{"formula": "RuPtNi₄", "sg": "C2/m, monoclinic", "xc": "MACE-MPA-0 (machine-learned potential)", "lowest optical-branch frequency at the BZ center (negative for an imaginary mode) [cm^-1]": 111.6}
{"formula": "Hf2CoSi2", "sg": "C2/m", "xc": "SevenNet-0 (machine-learned potential)", "bulk modulus B [GPa]": 169}
{"formula": "ordered HfFeIrIn₀.₅Ga₀.₅", "sg": "P-4m2, tetragonal", "xc": "LDA", "density of electronic states g(E) within roughly 0.4 eV on either side of the Fermi level [states/eV per atom]": 0.433}
{"formula": "Pt₄GeTe₅", "sg": "R-3m, rhombohedral", "xc": "PBEsol", "volume [Å³ per atom]": 22}
{"formula": "MoCo2NiSi5", "sg": "Cm", "case": "+1% uniaxial strain along [001], other dimensions held", "xc": "OFR2", "density of electronic states g(E) within roughly 0.2 eV on either side of the Fermi level [states/eV per atom]": 0.139}
{"formula": "Fr₃KBr₄", "sg": "Cmmm, orthorhombic", "case": "-3% uniaxial strain along [010]", "xc": "HSE06", "calculated minimum direct band gap [eV]": 4.910, "strain energy E_s [meV per atom]": 4.036, "σ (uniaxial, tension positive) [GPa]": -0.917}
{"formula": "Co₄CuNiAl₂", "sg": "Cmmm, orthorhombic", "xc": "r2SCAN", "remark": "doubtful: it includes the strain energy of another functional's geometry", "formation energy from the elements [eV/atom]": -0.2}
{"formula": "Zr₄MoC₄", "sg": "I4/m, tetragonal", "xc": "PET-OMat-S (machine-learned potential)", "G_H [GPa]": 136.3, "isotropic Young's modulus in the Voigt–Reuss–Hill (VRH) scheme [GPa]": 331.3, "elastic modulus C11 [GPa]": 385.0, "elastic modulus C12 [GPa]": 105.0, "elastic modulus C13 [GPa]": 94.91, "elastic modulus C33 [GPa]": 387.5}
{"formula": "AcAgTeO₆", "sg": "P312, trigonal", "xc": "PBEsol", "volume [Å³ per atom]": 15}
{"formula": "TaMo₂Se₂Te₄", "sg": "P3m1, trigonal", "xc": "r2SCAN+rVV10", "formation energy from the elements [eV/atom]": -0.5}
{"formula": "K₂PdHg₂Cl₈", "sg": "C2/m, monoclinic", "case": "+3% biaxial strain in the (100) plane, other dimensions held", "xc": "r2SCAN", "strain energy E_s [meV per atom]": 3.260, "half-trace of the in-plane stress tensor (compression negative) [GPa]": 0.776}
{"formula": "SiH3BrClF", "sg": "Pnma", "xc": "r2SCAN+rVV10", "volume [Å³ per atom]": 18}